- TaAg6Al2 (space group I4/mmm), (001)-oriented surface, slab: large: the study of adsorption in HSE06 (starting from r²SCAN's structures) E_ads(O) from HSE06 1.48 eV
- Cs2Mg3S4 (space group Ibam): r²SCAN+rVV10 elastic shear modulus 17 GPa, Young's modulus 42 GPa